the gas-phase reaction CHCCHCHCHO → CHCCHCHCO + H by a collision-limit estimate on r2SCAN-D4//PBE0-D3(BJ) with Lindemann falloff (remark: not checked against measurements) -> log10 of an upper bound on the rate constant in s⁻¹ at 300 °C, in 100 Pa of N₂ -11.8
4H-SiC:B (P63mc, [B] = 1.0×10²¹ cm⁻³, 2.08% of Si sites), dopants: neutral and periodic, site: hexagonal, neighbors: 4 C, lattice: undoped r2SCAN, site symmetry: 3m, SOC: off by LAK on r2SCAN geometries (remark: not checked against measurements; another form is close in energy, and other methods may prefer it) -> doping-induced shift of the lowest level of the split conduction band edge 0.073 eV, Bloch spectral weight of the lowest-lying level of the split CB edge 92 %, doping-induced energy shift of the second level from the bottom of the split CB edge manifold 0.249 eV, unfolded spectral weight of the second-lowest component of the split conduction band minimum 8 %
RuOF₂* → RuF₂* + O* on Ru(0001) by r2SCAN+rVV10//rev-vdW-DF2 (remark: the same calculation in rev-vdW-DF2 missed its lab check; may be bound too weakly, as this method favours another spin; further bonds break past the saddle) -> forward activation barrier from the adsorbed reactant 0.37 eV, energy of the activated complex relative to the reactant in the gas phase -4.27 eV
clean C54-TiSi₂(001), Sn atom (in C2H6NSn; bonded to N, and to Si of the surface) of reacted Sn(NMe2)4 (split into C2H6NSn (on Si and Ti), 2 × C2H6N (on Ti) and C2H6N (on Si)), adsorbate coverage of 0.64 per nm² by r2SCAN ΔSCF on r2SCAN+rVV10 geometries (remark: its lab check passed, but had no case like this; the thin slab distorts; the surface is metastable, as it has a lower form; its calibration, in a metal, may not carry over; other products may be lower) -> E_B(Sn 3d5/2) (E_F = 0, calibrated to one experimental line) 485.50 eV